First-principles data

| Compound | Space group | Functional | Remark | Result |
|---|---|---|---|---|
| AlTi7 | P-6m2, No. 187 | DFT-r2SCAN | - | volume per atom 17.0 Å³ per atom |
| orthorhombic MoO3 (100) deposited on t-HfO2 (101), fit 2 | - | r²SCAN+rVV10 with HSE06 band edges | - | valence band step from HfO2 to MoO3 -1.59 eV; conduction band step from HfO2 to MoO3 -4.69 eV |
| a-SiO2/(Al,Dy)O_x/a-HfO2 (Al:Dy = 75:25 in the interlayer) | - | DFT-r2SCAN | a learned potential made the glass | V_th shift -0.002 V; increase in total thickness (Δd) 2.11 angstrom; relative energy per cation (crystalline oxide = 0) 0.316 eV |
| F-43m ZnTe(100) on P3121 BaZnO2(01-12) | - | r²SCAN+rVV10 | - | W_sep 1.10 J/m^2; shortest interatomic distance across the interface 1.88 angstrom; interface dipole 1.38 eV |
| rhombohedral HgIn (01-12)/B3 AlSb (110) junction | - | r²SCAN+rVV10 | - | shortest interatomic distance across the interface 2.75 angstrom; interface dipole -0.529 eV |
| AlxGa1−xP (x = 0.25)/ZnS1−xSex (x = 0.5) heterostructure (substrate: AlP(110)) | - | HSE06+SOC | - | valence band step from ZnS0.5Se0.5 to Al0.25Ga0.75P 0.511 eV; calculated E_g(Al0.25Ga0.75P) 2.23 eV; calculated E_g(ZnS0.5Se0.5) 2.78 eV |
| R-3m RbLuS2(10-11) on Fd-3m Si(100), fit 2 | - | r²SCAN+rVV10 | - | W_sep 0.865 J/m^2; shortest interatomic distance across the interface 2.22 angstrom; interface dipole -2.14 eV |
| face-centered cubic Pd (100) on cubic CaS (100) | - | r²SCAN+rVV10 with HSE06 band edges | this method failed a lab check: a barrier's change between two metals on one substrate | n-type Schottky barrier height 1.32 eV; p-type Schottky barrier height 2.07 eV |
| ZnLa2O4 | Pnma, No. 62 | DFT-r2SCAN | - | theoretical density 5.61 g cm⁻³; energy above the lowest-energy combination of other phases 37 meV/atom; cohesion energy 6.02 eV/atom |
| Ir (111) in contact with BaO-terminated cubic perovskite-type BaTiO3 (001) | - | r²SCAN+rVV10 with HSE06 band edges | - | n-type Schottky barrier height 2.53 eV |
| orthorhombic AuSn4 (110) on cubic BeS (110) | - | r²SCAN+rVV10 with HSE06 band edges | this method failed a lab check: a barrier's change between two metals on one substrate | n-type Schottky barrier height 1.43 eV; p-type Schottky barrier height 2.65 eV |
| β-Al1.25In0.25Ga0.5O3/β-Al0.25Ga1.75O3 on β-Ga2O3(001) | - | a dielectric-dependent hybrid+SOC | this method failed a lab check: barrier for holes | valence band step from β-Al0.25Ga1.75O3 to β-Al1.25In0.25Ga0.5O3 -0.219 eV |
| P-3m1 CaO2H2(0001) on P63mc ZnO(10-10) | - | r²SCAN+rVV10 | - | W_sep 0.876 J/m^2; shortest interatomic distance across the interface 1.52 angstrom; interface dipole -2.76 eV |
| CdxZn1−xO (x = 0.25)/Mg0.3125Cd0.1875Zn0.5O heterostructure (substrate: In0.3125Ga0.6875N(0001)) | - | HSE06+SOC | - | conduction band step from Cd0.25Zn0.75O to Mg0.3125Cd0.1875Zn0.5O 0.500 eV; calculated E_g(Cd0.25Zn0.75O) 1.90 eV; calculated E_g(Mg0.3125Cd0.1875Zn0.5O) 2.69 eV |
| stack of two TaNi2S2 monolayers | - | r²SCAN+rVV10 | - | normal interface stiffness (K_nn) 75.1 GPa/nm; shear stiffness 18.0 GPa/nm; interlayer gap measured between outermost atom centers 2.77 angstrom |
| rhombohedral Ba2NF (10-14) deposited on spinel ZnCr2O4 (100) | - | r²SCAN+rVV10 with HSE06 band edges | - | valence band step from ZnCr2O4 to Ba2NF 1.52 eV; conduction band step from ZnCr2O4 to Ba2NF -0.900 eV |
| Re(0001) on MoC(10−11) (tungsten carbide structure) | - | r²SCAN+rVV10 | - | W_sep 4.62 J/m^2; work of adhesion (capped at twice the metal surface energy) 4.62 J/m^2; equilibrium contact angle 63.8 deg; interfacial distance 2.14 angstrom |
| rhombohedral ZnSnF6 (01-12)/rhombohedral Sr3P2O8 (01-12) junction | - | r²SCAN+rVV10 | - | W_sep 0.864 J/m^2; shortest interatomic distance across the interface 1.88 angstrom; interface dipole 1.90 eV |
| Cu (001) in contact with HfO2 (101) (tetragonal zirconia type) | - | r²SCAN+rVV10 with HSE06 band edges | - | n-type Schottky barrier height 2.19 eV |
| rhombohedral GeSb2Te4 (0001)/trigonal MgCl2 (0001) junction | - | r²SCAN+rVV10 | - | W_sep 0.182 J/m^2; shortest interatomic distance across the interface 3.71 angstrom; interface dipole 0.0593 eV |
| cubic YB12 (110)/cubic ZnS (110) junction | - | r²SCAN+rVV10 | - | shortest interatomic distance across the interface 1.95 angstrom; interface dipole -0.238 eV |
| GaPtZr (11-21) | P-62c, No. 190 | DFT-r2SCAN | - | E_surf 1.92 J/m^2 |
| hexagonal Nb3S4 (11-20)/tetragonal BaHI (001) junction | - | r²SCAN+rVV10 | - | shortest interatomic distance across the interface 2.95 angstrom; interface dipole 0.456 eV |
| corundum-type Cr2O3 (01-12)/α-B6O (01-12) junction | - | r²SCAN+rVV10 | - | W_sep 2.22 J/m^2; shortest interatomic distance across the interface 1.46 angstrom; interface dipole -1.05 eV |